Simulation summary

Within HSE06, DB_In (back bonds to 2 As + 1 O) near the Al2O3/InAs interface on the In-terminated (001) face of InAs (0.7 Å into the InAs from interface 2, the lower cation-terminated (001) face of InAs against Al2O3, total charge +1, reaction: In-H → bare In + H in a nearby bond) (remark: one path at one site in one model; the atom ends bonded to another, not bare; may include a change elsewhere in the stack; not checked against measurements) is found to have an energy of the final state relative to the neutral passivated site alone and a hole at the valence edge of InAs of -0.41 eV.